Calculated properties

formula & space group & method & calculated direct gap E$_{g}$,dir [eV] & expt. \\
\hline
LiTaO$_{3}$ (lithium tantalate) & Cmcm, #63 & r2SCAN meta-GGA & 4.296 & LiTaO3 (R3c): smallest direct gap = 4.9 eV (298 K) \\